r2SCAN run on In₄NAs₂Bi (Cm) finished: lattice constant a = 7.236 Å, lattice constant b = 4.192 Å, lattice constant c = 14.29 Å, density = 6.377 g/cm³, mean distance to the nearest neighbour = 2.508 Å, mean distance from Bi to its 4 nearest neighbours = 2.880 Å